compound	symmetry	theory	remark	net moment [μB/atom]
NaLi2AlF6	Pna21	PBE0	-	0.00
SrCa2Br6	P-31m	DFT (PBE)	-	0.00
UVN2	Pnma	DFT (PBE)	-	0.23
MgPdF6	R-3	DFT (PBE)	-	0.00
Cs3AuPbGe3	P21/m	r²SCAN+rVV10	-	0.00
Rb3YF6	Fm-3m	DFT (PBE)	-	0.00
K2AgFeI6	C2	r²SCAN+rVV10	-	0.00
RbFe2V2O8	P-1	r²SCAN+U	-	0.00
Rb2FeI2Br2	P2	r²SCAN+U	the magnetic order is undecided	0.57
LaPdO3	R-3c	DFT (PBEsol)	-	0.00
antiperovskite Sc3InN	Pm-3m	DFT (PBE)	-	0.00
Sr2Pd	Fm-3m	r2SCAN meta-GGA	-	0.00